thorium nitride fluoride in R3̄m, S replacing N, under the most favorable growth conditions for the defect / r²SCAN with HSE06 band edges / formation energy for EF in the middle of the band gap 1.16 eV
HgCu₂SiSeS₃ in Cm / r2SCAN / rms displacement of Cu along the a axis at 298 K 0.126 Å / root mean square displacement (RMSD) of Cu along the crystallographic b axis at 298 K 0.132 Å / rms thermal displacement of Cu atoms parallel to c at 298 K 0.130 Å / rms displacement of Hg along the a axis at 298 K 0.128 Å / root mean square displacement (RMSD) of Hg along the crystallographic b axis at 298 K 0.147 Å / rms thermal displacement of Hg atoms parallel to c at 298 K 0.142 Å
Ca₂N on BeTe(110) / r2SCAN / interfacial energy -1.66 J/m2
Cs3Ho3US8 in R-3m / r²SCAN+rVV10 (remark: 4f levels left out) / ΔHf (incl. SOC) -2.104 eV/atom